Calculated properties

crystal & case & method & remark & ⁹³Nb NQCC [MHz] \\
\hline
m-HfO$_2$ & complex formed by sulfur incorporated on the oxygen sublattice and niobium incorporated on the hafnium sublattice, charge -1, spin 1, on the O site with 3 Hf at a mean 2.08 Å, about C1 symmetry, nucleus: Nb with 6 O at 2.16 to 2.25 Å and 1 S at 2.34 Å, part of the defect and with the most spin & DD-PBE0 on HSE06 geometries & not checked against measurements & 66.9 \\